Calculated properties

amorphous Se59As24Ga17 | r²SCAN+rVV10 (remark: a learned potential made the glass) | dens.: 4.487 g/cc | Young modulus: 19.7 GPa | mean coordination number ⟨r⟩: 2.75 | mean nearest-neighbour bond distance: 2.424 angstrom | formation energy: -0.267 eV/atom
amorphous Te75Ge20Se5 | r²SCAN+rVV10 (remark: a learned potential made the glass) | dens.: 5.413 g/cc | Young modulus: 18.9 GPa | mean coordination number ⟨r⟩: 2.56 | mean nearest-neighbour bond distance: 2.706 angstrom | formation energy: 0.0668 eV/atom
amorphous Ge51Nb49 oxide | r²SCAN+rVV10 (remark: a learned potential made the glass) | dens.: 3.562 g/cc | Young modulus: 45.1 GPa | average cation coordination number: 4.70 | mean nearest-neighbour bond distance: 1.852 angstrom | formation energy: -2.28 eV/atom
amorphous HfO2-SiO2-ZrO2 (molar ratio 50:34:16) | r²SCAN+rVV10 (remark: a learned potential made the glass) | dens.: 6.252 g/cc | Young modulus: 106 GPa | average cation coordination number: 5.42 | mean nearest-neighbour bond distance: 1.986 angstrom | formation energy: -3.42 eV/atom
amorphous Si58Al42 oxynitride with 55% N | r²SCAN+rVV10 (remark: a learned potential made the glass) | dens.: 2.935 g/cc | Young modulus: 181 GPa | average cation coordination number: 4.08 | mean nearest-neighbour bond distance: 1.764 angstrom | formation energy: -1.95 eV/atom
amorphous Hf0.67Zr0.33O1.38N0.41 | r²SCAN+rVV10 (remark: a learned potential made the glass) | dens.: 8.388 g/cc | Young modulus: 157 GPa | average cation coordination number: 6.17 | mean nearest-neighbour bond distance: 2.129 angstrom | formation energy: -3.20 eV/atom
amorphous Bi2O3–TiO2–TeO2 (20.5 mol% Bi2O3, 8.4 mol% TiO2, 71.1 mol% TeO2) | r²SCAN+rVV10 (remark: a learned potential made the glass) | dens.: 6.486 g/cc | Young modulus: 43.4 GPa | average cation coordination number: 4.66 | mean nearest-neighbour bond distance: 2.111 angstrom | formation energy: -1.36 eV/atom
amorphous Ge37Te27Se25As11 | r²SCAN+rVV10 (remark: a learned potential made the glass) | dens.: 5.004 g/cc | Young modulus: 23.8 GPa | mean coordination number ⟨r⟩: 2.83 | mean nearest-neighbour bond distance: 2.546 angstrom | formation energy: -0.0253 eV/atom
amorphous Se31Ge30As24Te15 | r²SCAN+rVV10 (remark: a learned potential made the glass) | dens.: 4.809 g/cc | Young modulus: 25.5 GPa | mean coordination number ⟨r⟩: 2.84 | mean nearest-neighbour bond distance: 2.488 angstrom | formation energy: -0.0399 eV/atom
amorphous Al2O3–MgO–SiO2–P2O5 (18 mol% Al2O3, 33.3 mol% MgO, 33.3 mol% SiO2, 15.3 mol% P2O5) | r²SCAN+rVV10 (remark: a learned potential made the glass) | dens.: 2.695 g/cc | Young modulus: 86.4 GPa | average cation coordination number: 4.32 | mean nearest-neighbour bond distance: 1.762 angstrom | formation energy: -2.91 eV/atom
amorphous Ta2O5–Al2O3 (70 mol% Ta2O5, 30 mol% Al2O3) | r²SCAN+rVV10 (remark: a learned potential made the glass) | dens.: 6.549 g/cc | Young modulus: 96.6 GPa | average cation coordination number: 5.19 | mean nearest-neighbour bond distance: 1.911 angstrom | formation energy: -3.06 eV/atom
amorphous SnO2-doped In2O3 (11.3 mol% SnO2) | r²SCAN+rVV10 (remark: a learned potential made the glass) | dens.: 6.900 g/cc | Young modulus: 116 GPa | average cation coordination number: 5.67 | mean nearest-neighbour bond distance: 2.160 angstrom | formation energy: -1.78 eV/atom
amorphous Ge18Ga5Te77 | r²SCAN+rVV10 (remark: a learned potential made the glass) | dens.: 5.495 g/cc | Young modulus: 20.8 GPa | mean coordination number ⟨r⟩: 2.61 | mean nearest-neighbour bond distance: 2.708 angstrom | formation energy: 0.0293 eV/atom
amorphous Fe68B23Nb9 | r2SCAN meta-GGA (remark: a learned potential made the glass) | dens.: 7.413 g/cc | mean coordination number ⟨r⟩: 12.1 | mean nearest-neighbour bond distance: 2.498 angstrom | formation energy: 0.00139 eV/atom
amorphous ZrO2–TiO2–Ta2O5 (58.8 mol% ZrO2, 38.1 mol% TiO2, 3.1 mol% Ta2O5) | r²SCAN+rVV10 (remark: a learned potential made the glass) | dens.: 5.145 g/cc | Young modulus: 129 GPa | average cation coordination number: 6.21 | mean nearest-neighbour bond distance: 2.069 angstrom | formation energy: -3.47 eV/atom
amorphous SiO2–P2O5–La2O3–CaO (69 mol% SiO2, 11.9 mol% P2O5, 7.1 mol% La2O3, 11.9 mol% CaO) | r²SCAN+rVV10 (remark: a learned potential made the glass) | dens.: 2.992 g/cc | Young modulus: 59.1 GPa | average cation coordination number: 4.50 | mean nearest-neighbour bond distance: 1.862 angstrom | formation energy: -2.99 eV/atom
amorphous Ni62Ti38 | r2SCAN meta-GGA (remark: a learned potential made the glass) | dens.: 7.159 g/cc | mean coordination number ⟨r⟩: 12.3 | mean nearest-neighbour bond distance: 2.619 angstrom | formation energy: -0.319 eV/atom
amorphous SiO2–Al2O3–SrO (58.6 mol% SiO2, 14.9 mol% Al2O3, 26.4 mol% SrO) | r²SCAN+rVV10 (remark: a learned potential made the glass) | dens.: 2.939 g/cc | Young modulus: 66.2 GPa | average cation coordination number: 4.67 | mean nearest-neighbour bond distance: 1.982 angstrom | formation energy: -3.14 eV/atom
amorphous Al61Mg17P14Si8 oxide | r²SCAN+rVV10 (remark: a learned potential made the glass) | dens.: 2.984 g/cc | Young modulus: 120 GPa | average cation coordination number: 4.50 | mean nearest-neighbour bond distance: 1.805 angstrom | formation energy: -3.05 eV/atom
amorphous Si0.64Ca0.36O1.02N0.42 | r²SCAN+rVV10 (remark: a learned potential made the glass) | dens.: 2.800 g/cc | Young modulus: 91.1 GPa | average cation coordination number: 4.71 | mean nearest-neighbour bond distance: 2.018 angstrom | formation energy: -2.57 eV/atom
amorphous HfO2–Ta2O5–La2O3–TeO2 (35.8 mol% HfO2, 17.9 mol% Ta2O5, 14.6 mol% La2O3, 31.8 mol% TeO2) | r²SCAN+rVV10 (remark: a learned potential made the glass) | dens.: 7.122 g/cc | Young modulus: 74.7 GPa | average cation coordination number: 5.80 | mean nearest-neighbour bond distance: 2.146 angstrom | formation energy: -2.93 eV/atom
amorphous HfO2–Al2O3–ZrO2 (64.6 mol% HfO2, 24.2 mol% Al2O3, 11.2 mol% ZrO2) | r²SCAN+rVV10 (remark: a learned potential made the glass) | dens.: 7.185 g/cc | Young modulus: 157 GPa | average cation coordination number: 5.79 | mean nearest-neighbour bond distance: 2.019 angstrom | formation energy: -3.55 eV/atom
amorphous Si62P30Y8 oxide | r²SCAN+rVV10 (remark: a learned potential made the glass) | dens.: 2.523 g/cc | Young modulus: 58.9 GPa | average cation coordination number: 4.17 | mean nearest-neighbour bond distance: 1.673 angstrom | formation energy: -2.81 eV/atom
amorphous SnO2-ZnO (molar ratio 53:47) | r²SCAN+rVV10 (remark: a learned potential made the glass) | dens.: 6.201 g/cc | Young modulus: 110 GPa | average cation coordination number: 5.16 | mean nearest-neighbour bond distance: 2.037 angstrom | formation energy: -1.69 eV/atom
amorphous Zn74Al26 oxide | r²SCAN+rVV10 (remark: a learned potential made the glass) | dens.: 4.787 g/cc | Young modulus: 96.2 GPa | average cation coordination number: 4.14 | mean nearest-neighbour bond distance: 1.931 angstrom | formation energy: -2.04 eV/atom
amorphous As18Ge17Se65 | a learned potential | dens.: 4.032 g/cc | number density n: 31.47 atoms/nm³ | average coordination: 2.527
amorphous Zr0.85Hf0.15O1.74N0.17 | r²SCAN+rVV10 (remark: a learned potential made the glass) | dens.: 6.161 g/cc | Young modulus: 149 GPa | average cation coordination number: 6.45 | mean nearest-neighbour bond distance: 2.137 angstrom | formation energy: -3.47 eV/atom
amorphous Zn80Mg11Ga9 oxide | r²SCAN+rVV10 (remark: a learned potential made the glass) | dens.: 5.181 g/cc | Young modulus: 93.6 GPa | average cation coordination number: 4.16 | mean nearest-neighbour bond distance: 1.975 angstrom | formation energy: -1.72 eV/atom
amorphous Ge50Se30S20 | r²SCAN+rVV10 (remark: a learned potential made the glass) | dens.: 4.383 g/cc | Young modulus: 32.5 GPa | mean coordination number ⟨r⟩: 2.97 | mean nearest-neighbour bond distance: 2.442 angstrom | formation energy: -0.132 eV/atom
amorphous GeO2-Ta2O5 (molar ratio 93.6:6.4) | r²SCAN+rVV10 (remark: a learned potential made the glass) | dens.: 4.069 g/cc | Young modulus: 43.3 GPa | average cation coordination number: 4.18 | mean nearest-neighbour bond distance: 1.778 angstrom | formation energy: -1.88 eV/atom
amorphous Al0.68Sr0.32O0.96N0.25 | r²SCAN+rVV10 (remark: a learned potential made the glass) | dens.: 3.570 g/cc | Young modulus: 105 GPa | average cation coordination number: 4.87 | mean nearest-neighbour bond distance: 2.150 angstrom | formation energy: -2.79 eV/atom
amorphous Ge27Se27Te24Si22 | r²SCAN+rVV10 (remark: a learned potential made the glass) | dens.: 4.394 g/cc | Young modulus: 27.5 GPa | mean coordination number ⟨r⟩: 2.97 | mean nearest-neighbour bond distance: 2.490 angstrom | formation energy: -0.0815 eV/atom